First-principles data

Within r²SCAN molecular dynamics, the recoil ejection of Cl from the surface of chlorinated m-HfO2(-111) with 2.3 singly coordinated and 6.9 bridging Cl per nm² (single trajectory, 9.236 eV given to the Cl on top of the slab (1 Cl-Hf bond to the surface), directed 50° off the outward normal along a random unobstructed azimuth, 1.31 nm² lateral cell, 0 K) is found to have a force on chlorine directed back towards the surface at 11.64 fs of 1.73 eV/Å, a force on chlorine directed back towards the surface at 25.7 fs of 1.13 eV/Å, a force on chlorine directed back towards the surface at 39.38 fs of 0.83 eV/Å, a force on chlorine directed back towards the surface at 55.43 fs of 0.70 eV/Å, a force on chlorine directed back towards the surface at 73.83 fs of 0.52 eV/Å and a force on chlorine directed back towards the surface at 94.5 fs of 0.26 eV/Å.
The recoil ejection of Cl from the surface of surface obtained by adding 10.7 Cl atoms per nm² to bare Mo(110) (T = 0 K, cell area A = 0.84 nm², E_recoil = 3.488 eV, outward and ⊥ surface, outermost Cl bound to 1 surface Mo, single trajectory) was studied in r²SCAN molecular dynamics, where its force on chlorine directed back towards the surface at 13.78 fs equals 1.59 eV/Å, its force on chlorine directed back towards the surface at 25.92 fs equals 1.42 eV/Å, its force on chlorine directed back towards the surface at 43 fs equals 1.02 eV/Å, its force on chlorine directed back towards the surface at 63.5 fs equals 0.67 eV/Å, its force on chlorine directed back towards the surface at 83.49 fs equals 0.46 eV/Å and its force on chlorine directed back towards the surface at 110.01 fs equals 0.23 eV/Å.